Computed values

* calcium titanium vanadium oxide (Ca3Ti2VO9) [Cmcm]: PBE+U lattice constant a 5.612 Å, lattice constant b 9.352 Å, lattice constant c 13.50 Å
* zinc-blende Si0.5Ge0.5 [F-43m]: SevenNet-l3i5 (machine-learned potential) bulk modulus 79 GPa
* ordered Sb0.5P1.5In [P-6m2]: PET-OMAD-S (machine-learned potential) shear modulus (Hill average) 25.49 GPa, Young's modulus (Hill average) 68.63 GPa, elastic constant C11 95.34 GPa, elastic constant C12 61.38 GPa, elastic constant C13 50.69 GPa, elastic constant C33 166.4 GPa
* indium gallium aluminum nitride (In4GaAlN6) [Cm], [001] axis strained uniaxially by +2%: PET-OMAD-S (machine-learned potential) energy relative to the unstrained cell 2.853 meV/atom, uniaxial stress, positive in tension 3.278 GPa
* SnZnS2 [P-6m2]: HSE06@PBE theoretical band gap 1.93 eV
* indium gallium selenide (InGaSe3), isolated sheet, uniaxial ΔL/L_0 = -1% along the in-plane direction orthogonal to a shortest lattice vector: DFT (LDA) (remark: doubtful) ionization energy 6.34 eV
* SrPbNb2O6 [P4/mmm], +2% uniaxial strain along [001], other dimensions held: DFT-PBE density of states within about 0.2 eV of the Fermi level 0.330 states/eV per atom, energy relative to the unstrained cell 4.124 meV/atom, uniaxial stress, positive in tension 5.413 GPa
* GeSi2 [P-3m1], [1-100] axis strained uniaxially by -1.2%: DFT-PBEsol lattice constant a 3.863 Å, lattice constant c 9.540 Å, density 3.443 g/cm³, mean distance to the nearest neighbour 2.358 Å, shortest distance from Ge to its first shell of neighbours 2.375 Å, longest distance from Ge to its first shell of neighbours 2.452 Å